{"formula": "Ni2Mn3V(PO4)6", "sg": "P1, #1", "xc": "r2SCAN+U", "3d orbital population per Ni atom (occupied states)": 8.2, "band center ε_3d − E_VBM of occupied Ni states [eV]": -3.60, "3d orbital population per Mn atom (occupied states)": 4.8, "band center ε_3d − E_VBM of occupied Mn states [eV]": -4.19, "3d orbital population per V atom (occupied states)": 2.9, "band center ε_3d − E_VBM of occupied V states [eV]": -3.65}
{"formula": "Ni5Ti(PO4)6", "sg": "R3, #146", "xc": "r2SCAN+U", "3d orbital population per Ni atom (occupied states)": 8.1, "occupied Ni 3d band center relative to the Fermi level [eV]": -2.85, "3d orbital population per Ti atom (occupied states)": 1.9, "occupied Ti 3d band center relative to the Fermi level [eV]": -4.36, "3p orbital population per P atom (occupied states)": 1.0, "occupied P 3p band center relative to the Fermi level [eV]": -5.36}